HSE06-D3(BJ) on r²SCAN+rVV10 geometries predicts that one C atom on free-standing monolayer h-BN with a single N vacancy (the relaxed defect's two sides differ, and one is called the upper) (remark: barely checked against measurements) has a binding energy E_b at the lowest-energy site (with respect to the isolated atom, positive for binding) of 11.48 eV.
RPBE//r²SCAN+rVV10 gives the reaction C2H5* → H* + C2H4(g) (β-hydride elimination; the group's β H atom goes to a surface As atom that is bonded to its site) at two bonded surface atoms (Ga-C2H5 and bare As) on otherwise adsorbate-free GaAs(110) surface (1.35 nm² cell) (remark: not checked against measurements) an energy of reaction to the separated products of 0.99 eV, a reaction energy, final state = products on the surface before desorption of 1.11 eV and a desorption energy of the volatile product of -0.12 eV.
RPBE predicts that an Ru adatom on the (0001) surface of hcp Ru (ideal cut) (remark: not checked against measurements) has a formation energy referenced to the bulk of 1.19 eV.
r²SCAN+rVV10 predicts that the reaction Al-O + NH3 → Al-NH2 + H-O of one molecule with one Al-O bond in amorphous Al2O3 (at one 1.77 Å bond picked as typical, with the attacked Al bonded to 4 O, and the leaving O to 3 Al at angles of 115° and 118° to the bond, at the transition state) (remark: a learned potential made the glass; other bonds change too; the attacked bond doesn't fully break; a higher saddle may lie on the way) has an atoms-in-molecules (AIM) charge on the Al undergoing attack of 2.49 e, a Bader charge of the leaving oxygen of -1.55 e, a Bader charge of the molecule-derived N of -1.68 e and a Bader effective charge of the H atom that undergoes transfer of 0.65 e.